## (110)-oriented RbGaTe₂ surface in I4/mcm, tetragonal
r2SCAN+rVV10 results
surface energy: 0.29 J/m^2

## LaYO₂(CN₂) in P2/m, monoclinic
hybrid DFT (HSE06) results
theoretical minimum vertical gap between the valence and conduction bands: 5.05 eV

## ZnThN₂ in R-3m, rhombohedral
hybrid DFT (HSE06) results
theoretical minimum vertical gap between the valence and conduction bands: 2.33 eV
theoretical fundamental gap including spin–orbit effects: 1.31 eV

## LiNiSi₂O₆ pyroxene in P2₁/c, monoclinic
r2SCAN+U results
maximum atomic magnetic moment μ_max: 1.11 Bohr magnetons
saturation magnetisation μ_0M_s: 0.12 T
energetic preference for ferromagnetism over the lowest-lying alternative ordering: 4 meV per magnetic atom

## CaAg₂(CO₃)₂ in R-3, rhombohedral
DFT (r2SCAN) results
theoretical E_g: 2.00 eV

## (001)-oriented BaLuYSn₂Se surface in Pmmn, orthorhombic
DFT (LDA) results
vacuum work function: 1.80 eV

## K₃Ir₉In₃Sn₈ in R32, rhombohedral
DFT (r2SCAN) results
V/N: 24.1 Å³/atom

## Zr2Ni6Rh in C2/m, (011) surface
DFT (r2SCAN) results
surface energy: 2.31 J/m^2

## CsTa₃₅Nb₂₀Bi₁₀ in P4/m, tetragonal
DFT (r2SCAN) results
theoretical E_g: 0.00 eV

## indium(I) selenide in P-3m1, trigonal
r2SCAN+rVV10 results
bulk modulus K: 36 GPa

## WReCo₂B₂ in Pmn2₁, orthorhombic
DFT (r2SCAN) results
G: 199 GPa
elastic modulus (E): 504 GPa

## CuMn₂CrO₆ in C2/m, monoclinic
r2SCAN+U results
remark: the magnetic order is undecided
maximum atomic magnetic moment μ_max: 2.77 Bohr magnetons
saturation magnetisation μ_0M_s: 0.85 T
energetic preference for ferromagnetism over the lowest-lying alternative ordering: 1 meV per magnetic atom

## Y₅TaWO₁₂ in C2, monoclinic
G₀W₀@r2SCAN (with r2SCAN's spin-orbit coupling added) results
theoretical direct bandgap E_g,dir (G0W0 with SOC): 2.99 eV
theoretical energy difference between the lowest direct and fundamental quasiparticle gaps (G₀W₀ including spin–orbit coupling): 0.18 eV

## CdBe3Se4 in Pna21
r2SCAN+rVV10 results
G: 40 GPa
elastic modulus (E): 101 GPa

## Mg₂₆GeSe₂₇ in F-43m, cubic
HSEsol results
V/N: 26.1 Å³/atom

## cesium metatitanate in Cmcm, orthorhombic
r2SCAN+rVV10 results
theoretical E_g: 3.95 eV

## aluminium oxyhydroxide in Cm, monoclinic
DFT (r2SCAN) results
bulk modulus K: 100 GPa
measured: AlO(OH) (phase not stated): bulk modulus = 134 GPa

## Hf2Te11 in C2/m, scheme: MBD-FI, parts: layers
HSE06+MBD-FI (on r2SCAN+D4's structures) results
exfoliation energy E_exf from HSE06 with the MBD-FI dispersion correction: 13.7 meV/Å²

## Na3Li(C2O4)2 in P-1
r2SCAN+rVV10 results
self-trapped hole level depth: 3.31 eV
self-trapped hole (STH) binding energy: 1.32 eV

## RbIr₄Al₃Sb in P4/nmm, tetragonal
r2SCAN+rVV10 results
magnetization M: 0.00 μ_B/atom

## HgW2S4 in P-3m1
hybrid DFT (HSE06) results
theoretical E_g: 0.27 eV

## lutetium oxyhydroxide in P2₁/m, monoclinic
hybrid DFT (HSE06) results
theoretical minimum vertical gap between the valence and conduction bands: 5.61 eV

## orthorhombic cobalt ditelluride
DFT (r2SCAN) results
density: 7.77 g/cm3
E_coh: 3.26 eV/atom
DOS at the Fermi level: 0.254 per eV per atom
measured: density = 8 g/cm³ (marcasite, from X-ray cell), cohesive energy = 3.1 eV per atom (marcasite, atomization enthalpy at 298 K, emf cell)

## InZr6Sn16RuO48 in P-31m
DFT (r2SCAN) results
density: 6.52 g/cm3
energy above the convex hull of competing phases: 112 meV/atom
E_coh: 5.40 eV/atom